DFT results

HSE06 on r²SCAN geometries predicts that an In atom (neighbours O at 2.10, 2.14, 2.19, 2.23, 2.28 and 2.41 Å; H at 2.05 Å; nearest metal Ga at 3.13 Å; 2.05 Å from the defect) at an O vacancy holding two H (charge +1; as two H on metals; the missing O was bonded to 1 In and 2 Ga; nearest metals Ga at 1.8 Å, In at 2.4 Å, In at 3.1 Å, Ga at 3.3 Å and Ga at 3.4 Å) in amorphous indium gallium oxide with an atomic In:Ga ratio of 1:2 (remark: a learned potential made the glass; this form is never the stable one in HSE06) has a s-channel spin population in the atom's projector augmented-wave sphere of -0.004 electrons, a p-orbital spin population in the atom's PAW sphere of 0.000 electrons and an on-site d spin population (PAW sphere) of 0.007 electrons.

r2SCAN meta-GGA predicts that a Ga atom (neighbours O at 1.85, 1.89 and 1.92 Å; nearest metal Ga at 2.85 Å; 1.82 Å from the defect) with the most spin in its sphere at an O vacancy holding one H (charge 0; as H on metal; the missing O was bonded to 2 Ga and 1 Zn; nearest metals Ga at 1.7 Å, Ga at 1.8 Å, Zn at 2.0 Å, Ga at 3.5 Å and Zn at 3.6 Å) in amorphous InGaZnO_x (In/Ga/Zn molar ratio 1/3/2) (remark: a learned potential made the glass; this form is never the stable one in HSE06) has a s-channel spin population in the atom's projector augmented-wave sphere of 0.150 electrons, a p-orbital spin population in the atom's PAW sphere of 0.134 electrons and an on-site d spin population (PAW sphere) of 0.000 electrons.

LAK on r²SCAN geometries gives an O atom (neighbours Ga at 1.87 Å (which has 4 O), In at 2.06 Å (5 O), In at 2.18 Å (4 O); 2.77 Å from the defect) at an O vacancy (charge +1; the missing O was bonded to 3 In and 1 Zn; nearest metals In at 2.0 Å, Zn at 2.0 Å, In at 2.4 Å, In at 2.8 Å and Zn at 3.7 Å) in amorphous InGaZnO_x (In/Ga/Zn molar ratio 1/1/2) (remark: a learned potential made the glass; this form is never the stable one in HSE06) a s-channel spin population in the atom's projector augmented-wave sphere of 0.012 electrons and a p-orbital spin population in the atom's PAW sphere of 0.063 electrons.

LAK on r²SCAN geometries gives a Ga atom (neighbours O at 1.79, 1.86 and 1.90 Å; H at 1.59 Å; nearest metal Ga at 3.05 Å; 1.59 Å from the defect) at an O vacancy holding one H (charge 0; as H on metal; the missing O was bonded to 3 Ga; nearest metals Ga at 1.8 Å, Ga at 2.0 Å, Ga at 2.1 Å, Ga at 3.2 Å and Ga at 3.4 Å) in amorphous gallium zinc oxide with an atomic Ga:Zn ratio of 5:1 (remark: a learned potential made the glass; it may ionize in a larger cell; this form is never the stable one in HSE06) a s-channel spin population in the atom's projector augmented-wave sphere of 0.005 electrons, a p-orbital spin population in the atom's PAW sphere of 0.008 electrons and an on-site d spin population (PAW sphere) of 0.006 electrons.

LAK on r²SCAN geometries predicts that an In atom (neighbours O at 2.07, 2.08, 2.11, 2.27 and 2.35 Å; nearest metal In at 2.94 Å; 2.29 Å from the defect) at an O vacancy (charge +1; the missing O was bonded to 4 In; nearest metals In at 2.0 Å, In at 2.3 Å, In at 2.4 Å, In at 2.8 Å and Zn at 3.7 Å) in amorphous indium zinc oxide with an atomic In:Zn ratio of 2:1 (remark: a learned potential made the glass; the structure isn't a minimum in HSE06; it may ionize in a larger cell; this form is never the stable one in HSE06) has a s-channel spin population in the atom's projector augmented-wave sphere of 0.000 electrons, a p-orbital spin population in the atom's PAW sphere of 0.001 electrons and an on-site d spin population (PAW sphere) of 0.004 electrons.

HSE06 on r²SCAN geometries gives an O atom (neighbours Zn at 1.93 Å (which has 4 O), In at 2.07 Å (5 O), In at 2.11 Å (4 O); 3.02 Å from the defect) at an O vacancy (charge +1; the missing O was bonded to 2 In and 2 Zn; nearest metals In at 2.1 Å, Zn at 2.4 Å, In at 2.4 Å, Zn at 2.8 Å and Zn at 3.8 Å) in amorphous InGaZnO4 (remark: a learned potential made the glass; it may ionize in a larger cell; this form is never the stable one in HSE06) a s-channel spin population in the atom's projector augmented-wave sphere of 0.009 electrons and a p-orbital spin population in the atom's PAW sphere of 0.043 electrons.

HSE06 on r²SCAN geometries predicts that an In atom (neighbours O at 2.08, 2.09, 2.09, 2.19 and 2.26 Å; nearest metal In at 3.14 Å; 4.9 Å from the defect) at an O vacancy (charge +1; the missing O was bonded to 2 In and 1 Ga; nearest metals Ga at 1.7 Å, In at 2.1 Å, In at 2.4 Å, Ga at 3.4 Å and Zn at 3.5 Å) in amorphous InGaZnO_x (In/Ga/Zn molar ratio 3/1/2) (remark: a learned potential made the glass; this form is never the stable one in HSE06) has a s-channel spin population in the atom's projector augmented-wave sphere of 0.005 electrons, a p-orbital spin population in the atom's PAW sphere of 0.004 electrons and an on-site d spin population (PAW sphere) of 0.001 electrons.

LAK on r²SCAN geometries predicts that a Ga atom (neighbours O at 1.81, 1.84 and 1.99 Å; nearest metal Zn at 2.68 Å; 1.67 Å from the defect) with the most spin in its sphere at an O vacancy holding one H (charge 0; as H on metal; the missing O was bonded to 3 Ga; nearest metals Ga at 1.7 Å, Ga at 1.9 Å, Ga at 2.1 Å, Zn at 2.6 Å and Zn at 3.4 Å) in amorphous gallium zinc oxide with an atomic Ga:Zn ratio of 1:2 (remark: a learned potential made the glass; it may ionize in a larger cell; this form is never the stable one in HSE06) has a s-channel spin population in the atom's projector augmented-wave sphere of 0.113 electrons, a p-orbital spin population in the atom's PAW sphere of 0.106 electrons and an on-site d spin population (PAW sphere) of 0.007 electrons.